DFT results

Within r2SCAN+rVV10, the (001) surface of C30H28Co2N6O10 (space group P-1) (ending in N over 2 H) is found to have a moment within spheres of topmost atoms (Co) of 2.48 μB.

Within DFT-r2SCAN, the Sc₂VIr₅B₂(110) surface (space group P4/mbm) (terminated by half a layer of V over ScIr₂) is found to have a moment within spheres of topmost atoms (V) of 1.99 μB.

the TiFeP(001) surface (space group Pnma) (terminated by Fe over P) was studied in DFT-r2SCAN, where its moment within spheres of topmost atoms (Fe) equals 2.77 μB.

the FeBe₅(110) surface (space group F4̄3m) (terminated by half a layer of Be over FeBe₃) was studied in DFT-r2SCAN, where its moment within spheres of topmost atoms (Fe) equals 2.37 μB.

the Cu₂GaF₆(100) surface (space group Pnnm) (terminated by 2 F over F) was studied in DFT-r2SCAN, where its moment within spheres of topmost atoms (Cu) equals 0.42 μB.

the Na₂Mn(NH₂)₄(101̄) surface (space group P2₁/c) (terminated by H over H and Mn) was studied in DFT-r2SCAN, where its moment within spheres of topmost atoms (Mn) equals 3.89 μB.

the CsFe₃(SeO₃)₂F₆(112̄2) surface (space group P3̄m1) (terminated by O over half a layer of F, O, half a layer of Se, Fe, half a layer of F, F, O, O, CsFe and O) was studied in r2SCAN+U, where its moment within spheres of topmost atoms (Fe) equals 3.74 μB.

The (111) surface of EuSn3 (space group Pm-3m) (ending in EuSn3 over EuSn3) was studied in DFT-r2SCAN, where its moment within spheres of topmost atoms (Eu) equals 6.86 μB.

The (001) surface of MgTi5O10 (space group P21/m) (ending in 2 O over O) was studied in DFT-r2SCAN, where its moment within spheres of topmost atoms (Ti) equals 0.59 μB.

The (10-110) surface of RbFe(SeO3)(SeO4) (space group R-3m) (ending in O over O, O and Se) was studied in r2SCAN+U, where its moment within spheres of topmost atoms (Fe) equals 3.87 μB.

The (100) surface of C15H12CoN6O3 (space group P-1) (ending in N (out of CNH2) over N, C (out of C3NH), C, C, 2 C, H, C2NH (out of C3NH), C, C, NH, CH2 (out of CNH2) and H) was studied in r2SCAN+rVV10, where its moment within spheres of topmost atoms (Co) equals 2.56 μB.

the B31 MnP(001) surface (terminated by P over Mn) was studied in DFT-r2SCAN, where its moment within spheres of topmost atoms (Mn) equals 3.14 μB.